DFT-r2SCAN gives Nb3Ti4Ge4 [Immm] a density of states N(E) averaged over approximately E_F ± 0.4 eV of 0.663 states/eV per atom.